Calculated properties

Within r²SCAN, Y5CSe4 (I4/m) is found to have an interband contribution to ε2 at 3 eV of 4.0 and an interband contribution to ε2 at 5 eV of 7.7.
tetragonal Ca5Pt2Sn (I4/mcm, #140) was studied in r²SCAN, where its interband contribution to ε2 at 0.5 eV equals 50, its interband contribution to ε2 at 0.75 eV equals 26, its interband contribution to ε2 at 1 eV equals 11, its interband contribution to ε2 at 1.25 eV equals 10, its interband contribution to ε2 at 1.5 eV equals 17 and its interband contribution to ε2 at 2 eV equals 16.
Zr2RhAs (P21/m) was studied in r²SCAN, where its interband contribution to ε2 at 0.5 eV equals 67, its interband contribution to ε2 at 0.75 eV equals 34, its interband contribution to ε2 at 1 eV equals 28, its interband contribution to ε2 at 1.25 eV equals 24, its interband contribution to ε2 at 1.5 eV equals 19 and its interband contribution to ε2 at 2 eV equals 17.
Within r²SCAN, monoclinic Pd8As2Se (C2/m, #12) is found to have an interband contribution to ε2 at 0.5 eV of 70, an interband contribution to ε2 at 0.75 eV of 51, an interband contribution to ε2 at 1 eV of 36, an interband contribution to ε2 at 1.25 eV of 30, an interband contribution to ε2 at 1.5 eV of 24 and an interband contribution to ε2 at 2 eV of 14.